monoclinic HfO2, defect pair of an interstitial N atom and a Zr-on-Hf substitution, charge +2, spin 1/2, about C1 symmetry, nucleus: O with 1 N at 1.35 Å and 3 Hf at 2.21 to 2.43 Å, 1.35 Å from the atom with the most spin
functional: r2SCAN on HSE06 geometries
remark: in a test radical the isotropic part was over 25% off the all-electron value
isotropic ¹⁷O hyperfine coupling a: -25.6 MHz
axial ¹⁷O hyperfine coupling b (A∥ = a + 2b): -26.0 MHz

monoclinic ZrO2 (space group P21/c, no. 14), defect pair of an interstitial H atom and an Y-on-Zr substitution, charge +1, spin 1/2, about C1 symmetry, nucleus: O with 3 Zr at 2.14 to 2.17 Å and 1 O at 2.31 Å, 2.31 Å from the atom with the most spin
functional: r2SCAN on HSE06 geometries
remark: a lower, rearranged state exists; in a test radical the isotropic part was over 25% off the all-electron value
isotropic ¹⁷O hyperfine coupling a: -74.4 MHz
axial ¹⁷O hyperfine coupling b (A∥ = a + 2b): -65.8 MHz

alpha-Al2O3 (space group R-3c, no. 167), defect pair of an Y-on-Al substitution and a La-on-Al substitution, charge +2, spin 1, about C1 symmetry, nucleus: O with 4 Al at 1.86 to 1.99 Å, 2.55 Å from the atom with the most spin
functional: PBEsol on HSE06 geometries
isotropic ¹⁷O hyperfine coupling a: -1.60 MHz
axial ¹⁷O hyperfine coupling b (A∥ = a + 2b): -4.22 MHz
quadrupole coupling eQVzz/h of ¹⁷O: 1.68 MHz
net spin on the atom (in its Voronoi cell): 0.051 electrons